crystal  space group  case  expt.  theory  remark  ionization potential [eV]
AgBSe2  I-42d  (110) surface, ending in Se over AgB, from the bulk band edges  -  r2SCAN meta-GGA  -  5.39
Ba5Er2Al2ZrO13  P63/mmc  (0001) surface, ending in half a plane of BaO over Al, from the bulk band edges  -  r2SCAN meta-GGA  4f levels left out  4.53
orthorhombic barium metatantalate(2 0 1) slab  Pmma  terminated by a half layer of O over TaO, from the bulk band edges  -  r2SCAN meta-GGA  -  6.72
rutile SnO2  P42/mnm  (110) surface, ending in O over Sn2O2, from the bulk band edges  SnO2 (P42/mnm): ionisation energy = 8.6 eV  HSE06 hybrid DFT  -  9.19
Yb(H2PO2)3  C2/m  (100) surface, ending in H over 2 H, H and P, from the bulk band edges  -  HSE06 hybrid DFT  -  7.17
monoclinic Ba3Al2S6(1 1 -1) slab  C2/c  terminated by BaS over S, from the bulk band edges  -  r²SCAN+rVV10  -  5.16
trigonal CaMg2As2(10-12) slab  P-3m1  terminated by a half layer of Ca over Mg, from the bulk band edges  -  HSE06 hybrid DFT  -  3.72
tetragonal AgCuGa2Se4(1 0 1) slab  I-4  terminated by Ag over Se and Cu, from the bulk band edges  -  r2SCAN meta-GGA  -  5.10
monoclinic SrSn(PO4)2(3 1 1) slab  C2/c  terminated by a half layer of O over a half layer of O and O, from the bulk band edges  -  HSE06 hybrid DFT  -  9.12
rhombohedral V2Fe3Ge2(10-11) slab  R3m  terminated by V over Fe, Ge, Fe, V and Fe, from the bulk band edges  -  r2SCAN meta-GGA  -  3.90
FeSi64  P-43m  (110) surface, ending in 16 Si over FeSi16, from the bulk band edges  -  HSE06 hybrid DFT  -  5.27
monoclinic yttrium oxyhydroxide(1 0 0) slab  -  terminated by H over 2 O, from the bulk band edges  -  HSE06 hybrid DFT  -  6.01
monoclinic Ba3B6O11F2(0 0 1) slab  P21  terminated by BaO over BO, from the bulk band edges  -  r2SCAN meta-GGA  -  5.59
Ba2Si  Pnma  (100) surface, ending in Ba over Ba and 2 Si, from the bulk band edges  -  HSE06 hybrid DFT  The ionisation energy lies outside the usual range, so it may be wrong  1.84
CuAlTeSe  I212121  (110) surface, ending in CuAlTe2 over CuAlSe2, from the bulk band edges  -  HSE06 hybrid DFT  -  5.73
BaLa2PtO5  P4/mbm  (100) surface, ending in La over 2 O, from the bulk band edges  -  r2SCAN meta-GGA  -  3.21
alpha-Gd2NCl3(1 1 0) slab  -  terminated by a half layer of Cl over Cl, pattern: 2 of 2 that end so, from the bulk band edges  -  HSE06 hybrid DFT  -  7.07
orthorhombic Y4CrOS6(0 1 0) slab  Pmn21  terminated by 2 S over Y and YO, from the bulk band edges  -  r2SCAN meta-GGA  -  4.57
delafossite CuGaO2  R-3m  (11-20) surface, ending in CuGaO2 over CuGaO2, from the bulk band edges  -  HSE06 hybrid DFT  -  5.42
cubic calcium fluoride(1 1 0) slab  Fm-3m  terminated by CaF2 over CaF2, from the bulk band edges  CaF2 (Fm-3m): ionisation energy = 11.96 eV (printed as work function, counted from valence band top)  HSE06 hybrid DFT  -  8.67
SrGe2O5  C2/c  (100) surface, ending in O over O and SrGe2O, from the bulk band edges  -  HSE06 hybrid DFT  -  7.75
HgBeTe2  I-42d  (101) surface, ending in half a plane of Te over Hg, from the bulk band edges  -  r²SCAN+rVV10  -  5.56
triclinic C10H15CaNO9P2(0 1 0) slab  P-1  terminated by H over O, 3 H, H2O2, H, C2H and CaC4HO4, from the bulk band edges  -  HSE06 hybrid DFT  -  7.48
cubic Mg3HgSe4(1 1 0) slab  P-43m  terminated by MgHgSe2 over Mg2Se2, from the bulk band edges  -  HSE06 hybrid DFT  -  6.77